| Formula | Space group | Theory | Remark | Result |
|---|---|---|---|---|
| BaNbRhAs2 | I-4m2 | GGA-PBEsol | without LO-TO splitting | top zone-centre optical mode 262 cm-1 |
| Ca3PbGa4O10 | P1 | GGA-PBEsol | - | bulk elastic modulus 134 GPa |